First-principles data

MgP2 (space group Pna21) / r2SCAN+rVV10 / G-modulus 24 GPa / Young's modulus E 63 GPa
CaV2O5 (space group Pmmn) / r2SCAN meta-GGA / G-modulus 49 GPa / Young's modulus E 122 GPa
Pr5As4S (space group I4/m) / r2SCAN meta-GGA / G-modulus 50 GPa / Young's modulus E 124 GPa
SmAl3Br12 (space group P3121) / r2SCAN+rVV10 / G-modulus 5 GPa / Young's modulus E 13 GPa
Ta4CoAs (space group I422) / r2SCAN+rVV10 / G-modulus 131 GPa / Young's modulus E 333 GPa
InSiO3 (space group P-31m) / r2SCAN meta-GGA / G-modulus 56 GPa / Young's modulus E 147 GPa
MgAg2In3 (space group P-4m2) / r2SCAN meta-GGA / G-modulus 19 GPa / Young's modulus E 50 GPa
Zr3S (space group Cmcm) / r2SCAN meta-GGA / G-modulus 59 GPa / Young's modulus E 152 GPa
NbV3O8 (space group Pmma) / r2SCAN+U / G-modulus 96 GPa / Young's modulus E 249 GPa
SrZr2O5 (space group Cmcm) / r2SCAN meta-GGA / G-modulus 59 GPa / Young's modulus E 157 GPa
WO3 (space group P21/c) / r2SCAN meta-GGA / G-modulus 48 GPa / Young's modulus E 108 GPa
Sr2IrO5 (space group Pnma) / r2SCAN meta-GGA / G-modulus 56 GPa / Young's modulus E 142 GPa